{"compound": "CaGe3", "space_group": "I4/mmm", "method": "DFT (r2SCAN)", "Ge 4s PDOS per atom integrated over occupied states": 1.6, "barycentre of the filled part of the Ge 4s band referenced to the Fermi energy [eV]": -8.09, "Ge 4p PDOS per atom integrated over occupied states": 2.8, "barycentre of the filled part of the Ge 4p band referenced to the Fermi energy [eV]": -3.26}
{"compound": "AlLa5S4", "space_group": "I4/m", "method": "r2SCAN+rVV10", "La 5d PDOS per atom integrated over occupied states": 2.1, "barycentre of the filled part of the La 5d band referenced to the Fermi energy [eV]": -2.85, "La 4f PDOS per atom integrated over occupied states": 0.2, "barycentre of the filled part of the La 4f band referenced to the Fermi energy [eV]": -2.32, "Al 3p PDOS per atom integrated over occupied states": 2.1, "barycentre of the filled part of the Al 3p band referenced to the Fermi energy [eV]": -0.88}
{"compound": "AlBr6Fe", "space_group": "Cm", "method": "r2SCAN+U+rVV10", "Fe 3d PDOS per atom integrated over occupied states": 5.9, "occupied Fe 3d band centre relative to the VBM [eV]": -5.48, "Al 3p PDOS per atom integrated over occupied states": 1.6, "Br 4p PDOS per atom integrated over occupied states": 5.4, "occupied Br 4p band centre relative to the VBM [eV]": -1.48}
{"compound": "TcOCl2", "space_group": "C2/m", "method": "r2SCAN+rVV10", "Tc 4d PDOS per atom integrated over occupied states": 5.2, "barycentre of the filled part of the Tc 4d band referenced to the Fermi energy [eV]": -3.47, "O 2p PDOS per atom integrated over occupied states": 4.7, "barycentre of the filled part of the O 2p band referenced to the Fermi energy [eV]": -5.00, "Cl 3p PDOS per atom integrated over occupied states": 5.3, "barycentre of the filled part of the Cl 3p band referenced to the Fermi energy [eV]": -4.08}
{"compound": "Ca13Pd2", "space_group": "P-1", "method": "DFT (r2SCAN)", "Pd 4d PDOS per atom integrated over occupied states": 9.7, "barycentre of the filled part of the Pd 4d band referenced to the Fermi energy [eV]": -3.34}
{"compound": "Br8CsIn2Rb", "space_group": "I-4", "method": "r2SCAN+rVV10", "In 5p PDOS per atom integrated over occupied states": 1.4, "Br 4p PDOS per atom integrated over occupied states": 5.5, "occupied Br 4p band centre relative to the VBM [eV]": -1.01}
{"compound": "Zr3Rh9Sn3Si2", "space_group": "P-62m", "method": "DFT (r2SCAN)", "Zr 4d PDOS per atom integrated over occupied states": 2.8, "barycentre of the filled part of the Zr 4d band referenced to the Fermi energy [eV]": -3.04, "Rh 4d PDOS per atom integrated over occupied states": 8.4, "barycentre of the filled part of the Rh 4d band referenced to the Fermi energy [eV]": -3.12, "Sn 5s PDOS per atom integrated over occupied states": 1.3, "barycentre of the filled part of the Sn 5s band referenced to the Fermi energy [eV]": -8.61}
{"compound": "Cs2RbBiCl6", "space_group": "P21/c", "method": "r2SCAN+rVV10", "Cs 5p PDOS per atom integrated over occupied states": 6.0, "occupied Cs 5p band centre relative to the VBM [eV]": -6.37, "Rb 4p PDOS per atom integrated over occupied states": 6.0, "occupied Rb 4p band centre relative to the VBM [eV]": -8.82, "Bi 6s PDOS per atom integrated over occupied states": 2.0, "occupied Bi 6s band centre relative to the VBM [eV]": -8.58}